DFT results

w-Zn0.67Mg0.33O containing uncompensated V_O at 4.17% of the O sites (stress-free, one quasi-random Zn32Mg16O46 cell, uniform polarization reversal through the layered hexagonal structure) was studied in DFT (r2SCAN) (remark: not checked against measurements), where its switching barrier E_b equals 65.1 meV per formula unit, its energy of the polarization-reversed state with respect to the starting state, for a fixed dopant arrangement equals -0.2 meV per formula unit and its c-axis spontaneous polarization, half the polarization change on switching equals 82.8 μC/cm².

Within LAK on r2SCAN geometries, an O atom (bonded to 2 In and 1 Ga; 2.43 Å from the defect) at an O vacancy with one H 2.4 Å away (charge -1; as H on metal; the missing O was bonded to 1 In and 2 Ga; the metals nearest to the vacant site are Ga at 1.3 Å, In at 1.9 Å, Ga at 2.2 Å, Ga at 3.6 Å and In at 3.6 Å) in amorphous In-Ga-O with In:Ga = 1:1 (remark: such values missed their lab check; a learned potential made the glass; metals trap two of the electrons, and in HSE06 such forms are almost never as stable as charge +1) is found to have a ¹⁷O quadrupole coupling constant (C_Q) of 5.63 MHz.